When an O atom (bonded to 1 Al at 1.86 Å and 2 Hf at 2.03 to 2.08 Å; 3.1 Å from the defect's centre; 2.0 Å into the monoclinic HfO2(001) from the electrode's outer plane) at Si on Ti's site (in the electrode's outer plane) in a stack of monoclinic HfO2(001) between Ti3AlC(001) electrodes is calculated with PBEsol ΔSCF on r²SCAN geometries (remark: atoms' shifts narrowly missed their lab check; one small model of the interface; atoms move off their sites; the stack's own moments are left out; the oxide's binding energies are probably too high), the O 1s BE (vs. E<sub>F</sub>, calibrated to one measured line) is 531.23 eV.